DFT results

Within r2SCAN+rVV10, Sc5SbAs2 [Pnma] (no spin) is found to have a density of 4.91 g/cm³, a cohesive energy of 4.84 eV/atom and a states at Fermi level of 0.692 per eV per atom.